Calculated properties

Formula & Symmetry & System & Functional & Remark & M_tot per cell [μB] & Maximum local spin moment [μB] & Magnitude of the largest atomic orbital magnetic moment [μB] \\
\hline
SnSb2Te4 & R-3m, no. 166 & cobalt on the tin site, 1 in 4 & PBEsol+SOC & doubtful: the moment doesn't fit the electron count, so bands are partly filled on this k-mesh & 2.598 & 1.796 & 0.368 \\